Calculated properties

With GFN1-xTB (tight binding), we obtain for NiAs-type AlAs (remark: doubtful: it relaxed to a cell whose proportions differ from the given one's by over 8%) a C$_{44}$ of 35.41 GPa, a ν$_{VRH}$ of 0.357, a polycrystalline P-wave velocity of 4.898 km/s, a transverse elastic wave velocity in the polycrystal of 2.307 km/s and a Debye temperature derived from elastic moduli of 302.2 K. Experiment gives AlAs (F-43m) a Poisson's ratio of 0.27 and a longitudinal speed of sound of 5.7 km/s (approximate, derived from GaAs/AlAs superlattice line frequencies with elastic model, along growth axis, Raman folded acoustic phonons). Experiment gives AlAs (cubic, F-43m) a Debye temperature of 417 K (300 K).

Calculations on Zn2InGaP2O2 [Pm] (1 + 1 superlattice) with BEEF-vdW yield a calculated VBM–CBM gap of 0.00 eV.